DFT results

DFT-LDA gives a (11-20)-oriented surface of LiCeCu2P2 [P-3m1, No. 164] (7.9 Å film) (remark: doubtful: it includes the strain energy of another functional's geometry) a surface energy σ of 1.38 J/m2.

mBEEF gives a (110)-oriented surface of Ca4Mg5Sc [P4/mmm, No. 123] (10.7 Å film) (remark: doubtful: it includes the strain energy of another functional's geometry) a surface energy σ of 0.65 J/m2.